Computed values

Mg3Rh2In7 in C2/c
functional: r2SCAN
ρλ along the worst axis: 35.3 ×10⁻¹⁶ Ω m²

SrAm₂Se₄ in I-42d, #122
functional: r2SCAN+rVV10
ρλ along the worst axis: 103 ×10⁻¹⁶ Ω m²
spin polarization of the current: 100 %

Ag₂BiSbTe₄ in I-4m2, #119
functional: r2SCAN+rVV10
ρλ along the worst axis: 104 ×10⁻¹⁶ Ω m²

AcPt₂Si₂ in P4/nmm, #129
functional: r2SCAN
ρλ along the worst axis: 57.3 ×10⁻¹⁶ Ω m²

Ba₂PtBi₃ in Fmmm, #69
functional: r2SCAN+rVV10
ρλ along the worst axis: 97.5 ×10⁻¹⁶ Ω m²

Sc2FeZn3 in R-3m
functional: r2SCAN
ρλ along the worst axis: 16.1 ×10⁻¹⁶ Ω m²
spin polarization of the current: 47 %

Ca₅Pd₂Ag in I4/mcm, #140
functional: r2SCAN
ρλ along the worst axis: 24.3 ×10⁻¹⁶ Ω m²

Chevrel-phase Mo₃Se₄
functional: r2SCAN
ρλ along the worst axis: 133 ×10⁻¹⁶ Ω m²

Ir₂CoSi in Cmcm, #63
functional: r2SCAN
ρλ along the worst axis: 24.9 ×10⁻¹⁶ Ω m²
spin polarization of the current: 47 %

PtSi (platinum monosilicide) in I4/mcm, #140
functional: r2SCAN
ρλ along the worst axis: 48.8 ×10⁻¹⁶ Ω m²

Ni₂IrAu in P4/mmm, #123
functional: r2SCAN
ρλ along the worst axis: 17.1 ×10⁻¹⁶ Ω m²

MgHf₄Rh₅ in P4/mmm, #123
functional: r2SCAN
ρλ along the worst axis: 55.2 ×10⁻¹⁶ Ω m²

La2Ni2Al in C2/c
functional: r2SCAN
ρλ along the worst axis: 23.6 ×10⁻¹⁶ Ω m²

Co₅PdPt₆ in Cmmm, #65
functional: r2SCAN
ρλ along the worst axis: 15.4 ×10⁻¹⁶ Ω m²
spin polarization of the current: 60 %

IrZnGa₄ in I4/mcm, #140
functional: r2SCAN
ρλ along the worst axis: 14.7 ×10⁻¹⁶ Ω m²

RhZn₃ in I4/mmm, #139
functional: r2SCAN
ρλ along the worst axis: 17.6 ×10⁻¹⁶ Ω m²